First-principles data

| Compound | Space group | Theory | Remark | Energy of mixing from Al2O3 and V2O3 in the C2/m structure [meV/atom] |
|---|---|---|---|---|
| AlVO3 | C2/m | DFT (r2SCAN) | doubtful: the cell and its end members may not have kept one structure | -28.68 |